First-principles data

rev-vdW-DF2 predicts that monoclinic Sb2STe2 (space group P2/m) (-2% strain applied along the [010] axis) has a median optical transition energy E_med of 1.534 eV, a strain energy per atom of 2.187 meV/atom and a uniaxial normal stress (compression negative) of -1.168 GPa.